Simulation summary

Formula, Space group, Method, Volume per atom [Å3/atom]
Se2SnZn, Pmmn, r2SCAN+rVV10, 26.1
AuFRb2, R-3m, SCAN, 29.8